Calculated properties

Within HISS, a TaInO4(100) slab (space group Cmmm, orthorhombic) (16.9 Å film) is found to have a calculated E_g^dir of 2.554 eV. Within HSE06+D3(BJ), InGa2Te3 (space group Cm) is found to have a calculated E_g^dir of 1.456 eV and a directional harmonic mean hole mass ⟨1/m_h*⟩⁻¹ of 0.339 mₑ. Within PBEsol, a CuBaAs(110) slab (space group I4_1md, tetragonal) (6.2 Å film) is found to have a calculated E_g^dir of 0.791 eV. A two-dimensional (2D) nanosheet of ZrSn2F8 (space group C2/m, monoclinic) (1 layer) was studied in HISS, where its calculated E_g^dir equals 6.339 eV.